DFT results

## bare Ir(111), band of the symmetric Si-C stretch of CH3 bonded to Si (one mode per cell) at the reacting site before the step Cl* + SiMe3* → SiMe3Cl (earlier: SiMe3Cl dissociates at its bond to Cl), 1.0 nm² cell
PBEsol results
remark: not checked against measurements
infrared band strength per cell for out-of-plane polarisation: 7.5 km/mol

## low-cristobalite SiO₂(101) (single-silanol coverage: 4.9 nm⁻²), band of the Si-O stretch of OH bonded to Si (mixed with the bend of OH bonded to Si; motion of the slab's own bonds; 6 modes per cell) at the reacting site after the step Hf-O-H* + TiCl4 → Hf-O-TiCl3* + HCl (earlier: HfCl4 binds at O-H and loses Cl as HCl, then H2O replaces the grafted group's Cl with OH, releasing HCl (three times)), cell area 1.6 nm²
PBEsol results
remark: not checked against measurements; the product may have lower forms; rough, from few k-points
IIR per cell (in-plane, x + y): 580 km/mol